Computed values

## hexagonal Rh3BaGe2 in P6/mmm
AM05 results
volume: 17.8 Å³ per atom

## rhombohedral ZnFe8Zr3 in R3m, ISPIN = 1
GGA-PBEsol results
lattice constant a: 4.763 Å
lattice constant c: 23.38 Å
density: 8.521 g/cm³
mean distance to the nearest neighbour: 2.488 Å

## tetragonal PtPdLaGe2 in I-4m2
r²SCAN results
volume: 19.6 Å³ per atom

## trigonal TaZr3C2 in P-3m1
OFR2 results
formation energy: -0.68 eV per atom

## hexagonal In2MgP2 in P6_3/mmc
WC results
calculated band gap: 0.00 eV

## C4H8N3O4As in P1
HSE06+D3 results
calculated band gap: 4.64 eV

## tetragonal Bi2NiRuTi2 in I-42d, cell parameters taken from Zr2RuNiBi2
r²SCAN results
calculated smallest direct gap: 0.645 eV

## tetragonal Y2MgSiN4 in I-42m
SevenNet-0 (machine-learned potential) results
elastic constant C44: 48.45 GPa
Poisson's ratio (Hill average): 0.347
longitudinal speed of sound in a polycrystal: 6.627 km/s
transverse speed of sound in a polycrystal: 3.207 km/s
elastic Debye temperature: 436.0 K